Calculations on HfTi3O8 (Immm) (+0.75% uniaxial strain along [010]) with GFN1-xTB (tight binding) (remark: doubtful) yield a CBM effective mass of 1.97 m_0.